DFT results

PBEsol ΔSCF on r2SCAN+rVV10 geometries gives an Ir atom (in C6H8Ir; bonded to 4 C, and to O of the surface) of the adsorbed product of the step O-H* + Ir(MeCp)(chd) → O-Ir(chd)* + MeCpH (chd = 1,3-cyclohexadiene) on (101) face of alpha-cristobalite SiO₂ carrying 4.9 hydroxyls per square nanometre as single silanols (surface concentration Γ = 0.61 nm⁻²) (remark: its lab check passed, but had no case like this; its calibration, in a metal, may not carry over; the product may have lower forms; less sure for a transition metal in a compound) a core-level Ir 4f7/2 binding energy (from the vacuum level of the adsorbate-free surface, calibrated to one measured line) of 67.04 eV.